{"formula": "the transition state of the gas-phase ligand exchange TiI4 + SiH2Cl2 → TiClI3 + SiH2ClI", "case": "singlet path", "xc": "ωB97X-D3(BJ)", "r_Ti–I (breaking bond) [angstrom]": 2.67, "Ti-I Mayer bond order (breaking bond)": 0.85, "r_Si–Cl (breaking bond) [angstrom]": 2.27, "Si-Cl Mayer bond order (breaking bond)": 0.70, "Ti-Cl distance (forming bond) [angstrom]": 2.48, "Mayer bond order of the developing titanium–chlorine bond": 0.59}
{"formula": "TS of the ligand exchange TiI₄(g) + SiH(CH₃)₃(g) → TiHI₃(g) + SiI(CH₃)₃(g)", "case": "singlet path", "xc": "ωB97X-D3(BJ)", "r_Ti–I (breaking bond) [angstrom]": 2.67, "Ti-I Mayer bond order (breaking bond)": 0.85, "r_Si–H (breaking bond) [angstrom]": 1.73, "Si-H Mayer bond order (breaking bond)": 0.31, "Ti-H distance (forming bond) [angstrom]": 1.69, "Mayer bond order of the developing titanium–hydrogen bond": 0.58}
{"formula": "gaseous TiI(NMe2)3", "xc": "PBE0-D3(BJ)", "d(Ti-I), centre to ligand [angstrom]": 2.660, "d(Ti-N), centre to ligand [angstrom]": 1.868, "intrinsic atomic orbital (IAO) charge of the central Ti atom [e]": 1.19, "Q_Bader of the central Ti [e]": 2.02}
{"formula": "gaseous TiI⁺", "case": "triplet, cation of: titanium monoiodide", "xc": "ωB97X-D3(BJ)", "Ti–I separation [angstrom]": 2.472}
{"formula": "exchange reaction TiI₄(g) + AlH(CH₃)₂(g) → TiHI₃(g) + Al(CH₃)₂I(g)", "xc": "ωB97X-D3(BJ)", "reacting Ti-I bond length in reactant 1 [angstrom]": 2.49, "Ti–I Mayer bond order in the first reactant (reacting bond)": 1.33, "Hirshfeld stockholder charge of the first reactant's titanium atom [e]": 0.17, "d(Al–H) of the reacting bond in the second reactant [angstrom]": 1.59, "BO_Mayer(Al–H) of the reacting bond in reactant 2": 0.94, "q_Hirshfeld(Al) in reactant 2 [e]": 0.55}
{"formula": "exchange reaction TiI₄(g) + SiH(CH₃)₃(g) → TiHI₃(g) + SiI(CH₃)₃(g)", "xc": "ωB97X-D3(BJ)", "reacting Ti-I bond length in reactant 1 [angstrom]": 2.49, "Ti–I Mayer bond order in the first reactant (reacting bond)": 1.33, "Hirshfeld stockholder charge of the first reactant's titanium atom [e]": 0.17, "d(Si–H) of the reacting bond in the second reactant [angstrom]": 1.49, "BO_Mayer(Si–H) of the reacting bond in reactant 2": 0.94, "q_Hirshfeld(Si) in reactant 2 [e]": 0.36}
{"formula": "exchange reaction TiI₄(g) + Zn(C₂H₅)₂(g) → Ti(C₂H₅)I₃(g) + Zn(C₂H₅)I(g)", "xc": "ωB97X-D3(BJ)", "reacting Ti-I bond length in reactant 1 [angstrom]": 2.49, "Ti–I Mayer bond order in the first reactant (reacting bond)": 1.33, "Hirshfeld stockholder charge of the first reactant's titanium atom [e]": 0.17, "d(Zn–C) of the reacting bond in the second reactant [angstrom]": 1.96, "BO_Mayer(Zn–C) of the reacting bond in reactant 2": 0.97, "q_Hirshfeld(Zn) in reactant 2 [e]": 0.48}
{"formula": "vapor-phase conversion of TiI₄ to Ti(N(CH₃)₂)I3 by ligand exchange with SiH₃N(CH₃)₂ (byproduct SiH₃I)", "xc": "ωB97X-D3(BJ)", "reacting Ti-I bond length in reactant 1 [angstrom]": 2.49, "Ti–I Mayer bond order in the first reactant (reacting bond)": 1.33, "Hirshfeld stockholder charge of the first reactant's titanium atom [e]": 0.17, "d(Si–N) of the reacting bond in the second reactant [angstrom]": 1.72, "BO_Mayer(Si–N) of the reacting bond in reactant 2": 1.11, "q_Hirshfeld(Si) in reactant 2 [e]": 0.34}
{"formula": "intermediate in the gas-phase exchange of ligands between TiI₄ and AlH(CH₃)₂ to give TiHI₃ and Al(CH₃)₂I", "case": "singlet, with both the old and the new bonds", "xc": "ωB97X-D3(BJ)", "Ti–I separation for the bond that undergoes scission in the reaction [angstrom]": 2.68, "Mayer bond order of the reaction's scissile Ti–I bond": 0.87, "Al–H separation for the bond that undergoes scission in the reaction [angstrom]": 1.68, "Mayer bond order of the reaction's scissile Al–H bond": 0.40, "d(Ti–H) for the bond formed by the reaction [angstrom]": 1.80, "bond order (Mayer) of the Ti–H bond formed on going from reactants to products": 0.51}
{"formula": "TS of the ligand exchange TiI₄(g) + TiCl₄(g) → TiClI₃(g) + TiCl₃I(g)", "case": "singlet path, step 2 of 2", "xc": "ωB97X-D3(BJ)", "d(Ti–I) for the bond formed by the reaction [angstrom]": 2.54, "bond order (Mayer) of the Ti–I bond formed on going from reactants to products": 1.13}
{"formula": "gas-phase silylation TS for TiI₄ + SiHCl₃ → Ti(SiCl₃)I₃ + HI", "case": "singlet path", "xc": "ωB97X-D3(BJ)", "r_Ti–I (breaking bond) [angstrom]": 2.82, "Ti-I Mayer bond order (breaking bond)": 0.63, "r_H–Si (breaking bond) [angstrom]": 2.12, "H-Si Mayer bond order (breaking bond)": 0.06, "Ti-Si distance (forming bond) [angstrom]": 2.62, "Mayer bond order of the developing titanium–silicon bond": 0.75}
{"formula": "exit-channel complex of the gas-phase TiI₄ + AlCl₃ → TiClI₃ + AlCl₂I ligand exchange", "case": "singlet", "xc": "ωB97X-D3(BJ)", "Ti–I separation for the bond that undergoes scission in the reaction [angstrom]": 4.73, "Mayer bond order of the reaction's scissile Ti–I bond": 0.00, "Al–Cl separation for the bond that undergoes scission in the reaction [angstrom]": 2.22, "Mayer bond order of the reaction's scissile Al–Cl bond": 0.74, "d(Ti–Cl) for the bond formed by the reaction [angstrom]": 2.46, "bond order (Mayer) of the Ti–Cl bond formed on going from reactants to products": 0.61}